| compound | symmetry | case | theory | remark | result |
|---|---|---|---|---|---|
| Fe4 Ni1 Pt3 | I4/mmm | - | DFT (PBEsol) | - | density 14.04 g/cm³; mean distance to the nearest neighbour 2.622 Å; lattice constant a 5.275 Å; lattice constant c 7.372 Å; mean distance from Pt to its 12 nearest neighbours 2.627 Å; mean distance from Ni to its 12 nearest neighbours 2.627 Å |
| MnAu5Cu6 | Immm | - | DFT (r2SCAN) | - | lattice constant a 3.941 Å; lattice constant b 7.282 Å; lattice constant c 12.01 Å; density 13.70 g/cm³; mean distance to the nearest neighbour 2.668 Å; shortest distance between two atoms 2.646 Å |
| Ag1 Al3 Ge2 Y3(10-10) surface | P-62m | 18.1 Å thin film | BEEF-vdW | doubtful: it includes the strain energy of another functional's geometry | surface energy 1.14 J/m² |
| C2 N5 Nb6 Ta1 | P-6m2 | - | r2SCAN+D3(BJ)-ATM+SOC | - | density of states within about 0.4 eV of the Fermi level 0.363 states/eV per atom |
| scheelite-type CsTcO4 | I41/a | (001) surface, 3.5 Å film | hybrid DFT (HSE06) | doubtful | electron affinity 2.97 eV |
| O3 Si1 Sn1 | R-3 | neutral interstitial Li, 30-atom host supercell | OFR2 | - | calculated widest gap near the Fermi level 2.006 eV; calculated gap between filled and empty levels 0.000 eV |
| Ag3 Cu3 Ti4 | Amm2 | - | DFT (LDA) | not the ground state | density of states within about 0.4 eV of the Fermi level 1.056 states/eV per atom; spin polarisation near the Fermi level 0.89 %; largest spin moment on one atom 0.167 μB |
| B1 Ga2 In1 P4 | Amm2 | - | DFT (PBEsol) | - | elastic Debye temperature 426.2 K |
| Al2 Ga1 P2 Sb1 | Cm | - | MACE-MPA-0 (machine-learned potential) | - | volume 23.4 Å³ per atom |
| Au7 Pd1 | Fm-3m | neutral Pd vacancy, 32-atom supercell, Pd-rich conditions | TM | doubtful: it includes the strain energy of another functional's geometry | formation energy 1.49 eV |
| B5 Ca1 Cl1 H2 O10 Sr1 | P1 | Al replacing B (site 5 of 5), 1-in-10 replacement | DFT (r2SCAN) | - | substitution energy -0.22 eV |
| Co7Ga3 | C2/m | (010) surface, 8.1 Å film | DFT (r2SCAN) | - | magnetic moment 1.12 μB per atom |
| Co4 Cu1 Ga5(110) surface | P4/mmm | 4.0 Å thin film | PET-OMat-S (machine-learned potential) | - | surface energy 1.30 J/m² |
| RuInO4 | P2/c | (010) surface, 11.4 Å film | DFT (r2SCAN) | not the ground state | calculated band gap 0.50 eV |
| ordered Zn₂PBr₀.₅Cl₀.₅ | I-4 | - | AM05 | - | formation energy -0.40 eV per atom |
| Al2 Nb2 Ti1 | P4/mbm | neutral interstitial H, supercell size: 30 atoms, reference: pure elements | DFT (r2SCAN) | - | formation energy -1.01 eV |